Simulation summary

We ran rSCAN on TaNbC in P3m1 (+2% uniaxial strain along [1-100]) and found that its average DOS within approximately ±0.2 eV of the Fermi level is 0.255 states/eV per atom and its ⟨vF⟩ is 3.570 10⁵ m/s.

When L10 ZnPd in P4/mmm is calculated with DFT-PBE, the average DOS within approximately ±0.2 eV of the Fermi level is 0.218 states/eV per atom and the ⟨vF⟩ is 11.21 10⁵ m/s.

When PbReO₃ in P6₃mc is calculated with PW91, the average DOS within approximately ±0.2 eV of the Fermi level is 0.433 states/eV per atom.

When NbMoN₂ in P3̄m1 (with the lattice vectors of WMoN₂) is calculated with DFT-PBE, the average DOS within approximately ±0.2 eV of the Fermi level is 0.395 states/eV per atom and the ⟨vF⟩ is 6.097 10⁵ m/s.